Computed values

## ScAlZrSe5 (space group C2/m)
r²SCAN+rVV10 results
computed E_g^dir: 1.41 eV

## PdHf2O6 (space group Pca21)
r²SCAN results
volume: 11 A^3/atom

## Cu2RuO5 (space group P1)
HSE results
net magnetic moment μ: 0.1 Bohr magnetons per atom

## chalcopyrite ZnGeSb2 (space group I-42d)
r²SCAN+D4 results
shear modulus: 32 GPa
Young's modulus (Y): 81 GPa

## Be2CON2 (space group Pmn21)
r²SCAN+rVV10 results
mass density: 2.85 g/cm^3
energy relative to the most stable decomposition products: 17 meV per atom
cohesive energy per atom: 6.08 eV/atom

## tetragonal spinel Cu2GeO4
r²SCAN+U results
volume: 11 A^3/atom

## Ta7BiP (space group C2/m)
r²SCAN+rVV10 results
computed band gap: 0.0 eV

## Cr3Th4N8 (space group I4/mmm)
GGA-PBEsol results
shear modulus: 125 GPa
Young's modulus (Y): 315 GPa

## RuO2F (space group C2/c)
HSE results
volume: 12 A^3/atom

## Pd2C (space group R-3m)
r²SCAN results
volume: 12 A^3/atom

## SrMn2PtTe6 (space group P1)
r²SCAN results
maximum magnetic moment on an individual atom: 4.38 μB
volume magnetization μ_0M: 0.00 T
magnitude of the spin polarization at the Fermi level: 0.00 %
energy of the lowest non-ferromagnetic order relative to the ferromagnetic state: -95 meV per magnetic atom

## ZnGaAlO4 (space group P4122)
r²SCAN results
volume: 10 A^3/atom

## Ga4O3 (space group C2/c)
r²SCAN results
E_form: -1.5 eV/atom

## LiFe2NbO6 (space group Pbcn)
r²SCAN results
bulk modulus: 143 GPa

## AlSi6 (space group R-3m)
r²SCAN results
mass density: 2.27 g/cm^3
energy relative to the most stable decomposition products: 110 meV per atom
cohesive energy per atom: 4.40 eV/atom
density of states at the Fermi energy: 0.12 per eV per atom

## Ba2GaSe3 (space group C2)
r²SCAN results
volume: 32 A^3/atom